{"formula": "2H-WS2 (P63/mmc) substitutionally doped with antimony to 7.7×10²⁰ cm⁻³ (2.08% of the sulfur sites)", "case": "layered bulk, neutral dopants in a periodic supercell, undoped r2SCAN+rVV10 lattice parameters, without SOC", "xc": "TASK on r2SCAN+rVV10 geometries", "remark": "the same calculation in HSE06 missed its lab check", "hole optical effective mass [m_0]": 0.891, "ωp (unscreened) [eV]": 1.09}
{"formula": "heavily carbon-doped AlAs (F-43m, 1.4×10²¹ dopant atoms/cm³ on 6.25% of the arsenic sites)", "case": "periodically doped with neutral impurities, r2SCAN cell parameters from before doping, excluding SOC", "xc": "r2SCAN", "remark": "the same calculation in HSE06 missed its lab check", "hole optical effective mass [m_0]": 0.583, "ωp (unscreened) [eV]": 1.80}
{"formula": "heavily germanium-doped AlSb (F-43m, 1.1×10²¹ dopant atoms/cm³ on 6.25% of the antimony sites)", "case": "periodically arranged neutral impurities, cell dimensions from r2SCAN+rVV10 for the undoped crystal, no spin-orbit interaction", "xc": "TASK on r2SCAN geometries", "remark": "the same calculation in HSE06 missed its lab check", "hole optical effective mass [m_0]": 0.434, "ωp (unscreened) [eV]": 1.84}
{"formula": "C-doped BAs (F-43m, 5.7×10²⁰ cm⁻³, 1.56% of As sites substituted)", "case": "periodically doped with neutral impurities, r2SCAN cell parameters from before doping, excluding SOC", "xc": "HSE06 on r2SCAN geometries", "remark": "this method missed its lab check", "hole optical effective mass [m_0]": 0.336, "ωp (unscreened) [eV]": 1.53}